Simulation summary

crystal	system	method	remark	¹¹⁵In nuclear quadrupole coupling constant (C_Q) [MHz]	electric-field-gradient (EFG) asymmetry η
amorphous InGaZnO4	In atom (bonded to 5 O; 3.95 Å from the defect) at an O vacancy holding one H (charge -1; as H on metal; the missing O was bonded to 1 In, 1 Ga and 1 Zn; nearest metals Zn at 2.0 Å, In at 2.1 Å, Ga at 2.2 Å, Ga at 2.6 Å and Ga at 2.9 Å)	r2SCAN	such values missed their lab check, which had only other elements; a learned potential made the glass; it may ionize in a larger cell; metals trap two of the electrons, and in HSE06 such forms are almost never as stable as charge +1	-173	0.70